* Si-Si bond oxidation of SiF3-Si(GeH3)3 (SiGe cluster model) by HO2⁻ in aqueous solution, stepwise oxidative pathway, 1 M etchant, 3 added explicit waters: ωB97M-V/C-PCM//B3LYP-D4 (remark: this method missed its lab check; another path, with a much lower barrier, may be taken instead) overall free-energy barrier ΔG‡ (25 °C, largest climb from the reactants or any earlier minimum) 37.6 kJ mol⁻¹, base-10 logarithm of the per-bond Eyring rate in s⁻¹ at 25 °C and an etchant concentration of 1 mol L⁻¹ 6.2
* the gas-phase protolysis Rh(NH2)3F3 + NH3 → Rh(NH2)4F2 + HF: r2SCAN-D4//ωB97X-D3(BJ) (remark: the same calculation in ωB97M-V missed its lab check on transition metals' reaction enthalpies; spin-contaminated) enthalpy change of the reaction at 298 K -6.0 kJ mol⁻¹
* SiH3 on Rh(211) with 3.7 preadsorbed Si atoms per nm², surface cell area 1.07 nm²: r2SCAN+rVV10//rev-vdW-DF2 (remark: the same calculation in rev-vdW-DF2 missed its lab check on clean surfaces; an adsorbed state may be short-lived; a bond is so stretched that an adsorbate may be little more than its pieces; the slab's lower magnetic state isn't used) change in adsorbate binding energy from the clean surface (positive = weakened, negative = strengthened) 0.08 eV
* α-quartz silicon(IV) oxide (P3221, trigonal), Al_Si-Sn_Si pair, M_tot = 1 μ_B at q = 0, M_tot = 0 μ_B at q = -1: HISS (remark: the pair isn't bound at some charges; such values missed their lab check) E_rel (q = 0, from the q = -1 geometry) 1.31 eV, Huang–Rhys factor for lattice relaxation after the charge-state change -1 → 0, evaluated in charge state 0 35, effective phonon frequency ħΩ for charge state 0 in the 0/-1 configuration coordinate diagram 30 meV, E_rel (q = -1, from the q = 0 geometry) 1.56 eV, Huang–Rhys factor for lattice relaxation after the charge-state change 0 → -1, evaluated in charge state -1 36, effective phonon frequency ħΩ for charge state -1 in the 0/-1 configuration coordinate diagram 37 meV
* substitutional Zr on the Ru site in amorphous Ru80P20, mean across local environments, one per site: RPBE on r2SCAN geometries (remark: not checked against measurements; a learned potential made the glass) E_f of the substitutional defect relative to bulk Zr and bulk Ru -1.50 eV
* amorphous In-Ga-Zn-O (In:Ga:Zn = 2:1:2), O atom (neighbours Ga at 1.89 Å (which has 5 O), Zn at 1.90 Å (4 O), Zn at 1.91 Å (5 O); 3.95 Å from the defect) at an O vacancy (charge 0; the missing O was bonded to 1 In and 3 Zn; nearest metals Zn at 1.5 Å, In at 1.9 Å, Zn at 2.3 Å, Zn at 2.5 Å and Zn at 3.7 Å): LAK ΔSCF on r2SCAN geometries (remark: not checked against measurements; a learned potential made the glass) core-electron binding energy shift ΔCEBE of O 1s from the O mean in the defect-free film -0.44 eV
* AlN(10-10), with one OH on each top Al and one H on each top N, band of the N-H stretch of weakly hydrogen-bonded NH bonded to three Al (one mode per cell) at the reacting site before the step O-H* + HfCl4 → O-HfCl3* + HCl, 0.9 nm² cell: r2SCAN+rVV10 harm. freq. 3338 cm^-1, harmonic wavenumber with deuterium substituted for hydrogen 2437 cm^-1
* zircon-type hafnium(IV) silicate, B_Si-La_Hf pair, minimum-energy configuration at every charge state: HSE06 (remark: the supercell may bias an open shell's anisotropy; not checked against measurements) biaxial strain coefficient of the formation energy ((001) plane, tensile strain positive) in charge state -1, Fermi energy at the valence-band maximum -191 meV/%, strain derivative of the defect formation energy for uniaxial stress along [100] (tensile strain positive), charge state -1, E_F at the VBM, minimum over defect orientations -95 meV/%, strain coefficient of the formation energy (tension positive) for uniaxial loading along [100] with free lateral relaxation, most positive over orientations, charge -1, Fermi level at E_V -87 meV/%
* tetragonal (P42/nmc) ZrO2 co-doped with 6.25 at.% Mg and 12.5 at.% Nb (cation basis), zero external stress, random alloy modelled by one Zr26Nb4Mg2O64 SQS: PBEsol (remark: not checked against measurements) shortest pseudocubic lattice parameter 5.044 Å, intermediate edge length of the pseudocubic cell 5.056 Å, longest pseudocubic axis 5.187 Å
* hafnium zirconate (Pc, monoclinic), Sc_Hf-W_Hf pair, chemically ordered alloy, most stable configuration at every charge state: DD-r2SCAN (remark: the supercell may bias an open shell's anisotropy; not checked against measurements) slope of the defect formation energy versus biaxial strain in the (001) plane (tensile positive) for charge state 0 80 meV/%, dE_f/dε (uniaxial stress ∥ [100], tensile ε > 0, q = 0) 24 meV/%
* alpha-gallium mononitride, interstitial Mo diffusion, path: the lowest for long-range travel within one plane, charge +3: r2SCAN (remark: a change of spin could lower the barrier; the supercell may bias an open shell's anisotropy; not checked against measurements) migration barrier at a hydrostatic volumetric strain of -1.5% 1.888 eV, migration barrier at a hydrostatic volumetric strain of +1.5% 1.756 eV, E_m at -2% biaxial (001) in-plane strain 1.826 eV, E_m at +2% biaxial (001) in-plane strain 1.786 eV, migration energy at -1% strain under uniaxial stress along [100], most favorable orientation 1.823 eV, migration energy at +1% strain under uniaxial stress along [100], most favorable orientation 1.815 eV
* an O vacancy near the interface of amorphous La2O3 on amorphous SiO2, 5.9 Å into the amorphous SiO2 from interface 1, total charge 0, reaction: Si-Si + H2O → Si-OH + H-Si: RPBE (remark: one path at one site in one model; not checked against measurements) energy of the reaction-path starting point relative to the neutral site and H2O at infinite separation -0.07 eV, apparent activation energy relative to the separated neutral site and gas-phase H2O 1.16 eV, ΔE_FS vs. neutral site + H2O(g) -1.00 eV
* LaCl3·NC5H5 → LaCl2·NC5H5 + Cl, isolated molecules, py: pyridine: r2SCAN-D4//ωB97X-D3(BJ) (remark: not checked against measurements) BDE(0 K) 4.99 eV
* alpha-Al2O3 (R-3c), Ge on Al's site next to Ge on Al's site, charge +1, spin 1/2, about C3 symmetry: r2SCAN on HSE06 geometries (remark: this charge is never the stable one) total spin population on the Al atoms 0.02 electrons, total spin population on the Ge atoms 0.41 electrons, total spin population on the O atoms 0.58 electrons
* Si3Ge:As (P-4m2, [As] = 1.9×10²⁰ cm⁻³, 0.521% of Si sites), ordered alloy host, neutral dopants in a periodic supercell, site with 2 Si and 2 Ge neighbors, lattice fixed at undoped r2SCAN values, C_2v site, without spin-orbit coupling: r2SCAN (remark: not checked against measurements; another form is close in energy, and other methods may prefer it) penetration of the Fermi level into the rigid conduction band of the undoped host filled with as many electrons 0.226 eV, Fermi-level DOS of the undoped crystal in the rigid-band approximation (RBA) at the same electron density n 2.1e+21 per eV per cm³
* gallium monophosphide (F-43m, cubic), substitutional As on the Ga site at the Ga core of the undissociated 60° dislocation, Burgers vector 1/2⟨110⟩, line along ⟨110⟩, glide plane (111), core structure: glide set, with a 5/7 ring and a single period, one defect per 15.4 Å of line: r2SCAN (remark: this method missed its lab check in Si) segregation energy from the bulk (charge state +1) to the dislocation core (charge state 0), Fermi level at mid-gap, sign chosen so that positive means attraction 2.93 eV, defect–dislocation interaction energy at defect charge q = 0, with attraction counted as positive 2.87 eV